## TiSi2C2Sn (P3m1)
LDA results
D(E) averaged from about 0.4 eV below to about 0.4 eV above EF: 0.441 states/eV per atom
near-EF spin polarization: 4.80 %
max. atomic spin moment ms: 0.263 μ_B

## TiTa2Nb3N6 (P3m1), (0001) biaxial strain, ε = +0.8%
r2SCAN results
D(E) averaged from about 0.4 eV below to about 0.4 eV above EF: 0.289 states/eV per atom
elastic strain energy: 3.342 meV/atom
average of the two in-plane principal stresses (tension taken as positive): 6.006 GPa

## AgGaTe2 (I4/mcm)
PBEsol results
D(E) averaged from about 0.4 eV below to about 0.4 eV above EF: 0.272 states/eV per atom

## HfMo5CN5 (P3m1)
SCAN results
D(E) averaged from about 0.4 eV below to about 0.4 eV above EF: 0.398 states/eV per atom